Formula & Case & Theory & Remark & Ground-state q$_{Bader}$(S) [e] & S Bader charge (core-hole state, incl. hole charge) [e] & ΔN$_{Bader}$ of the adsorbate (core-hole state minus ground state, overestimates charge transfer) \\
\hline
bare cubic TaN(100), distorted & S atom (bonded to Ta of the surface) of reacted SF4 (split into S (on Ta) and 4 × F (on Ta)), coverage 0.65 per nm² & r²SCAN on r²SCAN+rVV10 geometries & the thin slab distorts; the surface is metastable, as it has a lower form; other products may be lower & -0.66 & -0.45 & 0.83 \\